Au3Cu7 (space group C2/m), (100) surface, 19.9 Å film / HSEsol / calculated band gap: 0.00 eV
MgPd2Cu (space group Fm-3m) / vdW-DF3-opt2 / calculated band gap: 0.00 eV